Simulation summary

We ran r²SCAN on an In atom (bonded to 5 O; to 6 O without the defect; 2.61 Å from the defect) at an O vacancy holding one H (charge +1; as H on metal; the missing O was bonded to 2 In, 1 Ga and 1 Zn; nearest metals Zn at 2.1 Å, Ga at 2.2 Å, In at 2.6 Å, In at 2.7 Å and Ga at 3.3 Å) in low-density a-InGaZnO$_{4}$ (ρ = 4.75 g/cm³) (remark: not checked against measurements; a learned potential made the glass; without the cell's charged background, about 0.2 eV higher per unit of positive charge; with the core hole its sign may differ) and found that its initial-state In 1s binding-energy shift (relative to its element's mean in the defect-free film) is 0.26 eV and its initial-state In 1s binding-energy shift (relative to the same atom without the defect) is 0.47 eV.
We ran r²SCAN on an In atom (bonded to 5 O; 3.16 Å from the defect) at interstitial H (charge -1; as H on metal; nearest metals Zn at 1.8 Å, In at 1.9 Å, Zn at 3.0 Å, Zn at 3.1 Å and In at 3.2 Å) in amorphous mixed oxide of indium, gallium and zinc in the atomic proportions 4:2:3 (remark: not checked against measurements; a learned potential made the glass; usually not the lowest form at this charge; without the cell's charged background, about 0.2 eV higher per unit of positive charge; with the core hole its sign may differ) and found that its initial-state In 1s binding-energy shift (relative to its element's mean in the defect-free film) is -0.31 eV and its initial-state In 1s binding-energy shift (relative to the same atom without the defect) is -0.12 eV.
We ran r²SCAN on an In atom (bonded to 6 O; 3.90 Å from the defect) at interstitial H (charge +1; as a hydroxyl; nearest metals In at 2.5 Å, Ga at 2.6 Å, In at 2.7 Å, In at 2.7 Å and In at 2.8 Å) in amorphous mixed oxide of indium, gallium and zinc in the atomic proportions 3:1:1 (remark: not checked against measurements; a learned potential made the glass; without the cell's charged background, about 0.2 eV higher per unit of positive charge; with the core hole its sign may differ) and found that its initial-state In 1s binding-energy shift (relative to its element's mean in the defect-free film) is -0.09 eV and its initial-state In 1s binding-energy shift (relative to the same atom without the defect) is 0.07 eV.
When an In atom (bonded to 6 O; 3.04 Å from the defect) at interstitial H (charge -1; as H on metal; nearest metals In at 1.8 Å, In at 2.2 Å, In at 2.5 Å, In at 3.0 Å and In at 3.1 Å) in non-crystalline In-Ga oxide of metal composition In:Ga = 3:1 is calculated with r²SCAN (remark: not checked against measurements; a learned potential made the glass; usually not the lowest form at this charge; without the cell's charged background, about 0.2 eV higher per unit of positive charge; with the core hole its sign may differ), the initial-state In 1s binding-energy shift (relative to its element's mean in the defect-free film) is -0.23 eV and the initial-state In 1s binding-energy shift (relative to the same atom without the defect) is 0.14 eV.